Simulation summary

Crystal & Case & Functional & Remark & Result \\
\hline
GaN (wurtzite), Zn content 12.5% and Ti content 12.5% of cation sites & zero stress, single Ga36Zn6Ti6N48 SQS, homogeneous polarization switching via the nonpolar h-BN-like phase & DFT-r2SCAN & the same calculation in r2SCAN+rVV10 missed its lab check; real films switch at far lower fields & ideal coercive field from the steepest point of the switching energy profile, forward 29.3 MV/cm; ideal coercive field from the steepest point of the switching energy profile, backward 30.1 MV/cm \\
AlMe2(OiPr) adsorbed on 4H-SiC(0001), with one OH on each top Si atom & intact molecule, surface coverage 1.02 nm^-2 & HSE06-D3//r2SCAN+rVV10 & not checked against measurements; an idealized termination; counts from the monomer, though the vapour can be largely dimers & adsorption energy (negative if bound) -1.46 eV \\
NbCl5 adsorbed on the clean Co(0001) surface & intact molecule, surface coverage 1.19 nm^-2 & r2SCAN+rVV10 & - & shortest Nb(adsorbate)-Co(surface) bond length 2.47 angstrom; shortest Cl(adsorbate)-Co(surface) bond length 2.33 angstrom; largest change in niobium-chlorine bond length on adsorption 0.367 angstrom \\
wurtzite GaN with Gd on 33.3% of the cation sites & stress-free, one quasi-random Ga32Gd16N48 cell & DFT-PBEsol & the same calculation in r2SCAN+rVV10 missed its lab check & high-frequency dielectric constant perpendicular to the c axis 6.84; electronic contribution-only relative permittivity ε∞,33, 3 ∥ c 6.90 \\
bare α-Al2O3(1-102) & recoil ejection of O from the surface, momentum imparted along the outward normal to the topmost atom, O, held to the surface by 3 O-Al bonds, 1.22 nm² surface cell at 0 K & RPBE on r2SCAN geometries & not checked against measurements & single-point removal energy of neutral O with no geometry optimization 8.68 eV \\
gaseous ZrCpCl & name: chloro(cyclopentadienyl)zirconium & ωB97X-D3(BJ) & - & Hirshfeld partial charge on zirconium 0.42 e; charge on the Cp moiety from Hirshfeld population analysis -0.12 e; Hirshfeld partial charge on chlorine -0.29 e; Hirshfeld Nα − Nβ for the Zr atom 1.71; Hirshfeld α − β electron population of the cyclopentadienyl ligand 0.26; Hirshfeld Nα − Nβ for the Cl atom 0.03 \\
gaseous NC4H8⁻ & singlet, anion of: the neutral radical of the pyrrolidino ligand & ωB97X-D3(BJ) & - & zero-point vibrational energy 3.089 eV \\
reduced-density amorphous InGaZnO4 (ρ = 5.24 g cm⁻³) & O atom (bonded to 1 In, 1 Ga and 1 Zn; 3.61 Å from the defect) at an O vacancy holding two H (charge 0; as two H on metals; the missing O was bonded to 2 In and 2 Zn; nearest metals Zn at 2.1 Å, In at 2.2 Å, Zn at 2.6 Å, In at 3.2 Å and Ga at 3.4 Å) & HSE06 on r2SCAN geometries & such values missed their lab check; a learned potential made the glass; includes a lasting rearrangement of the glass & electric quadrupole coupling constant C_Q of the O-17 nucleus 5.42 MHz \\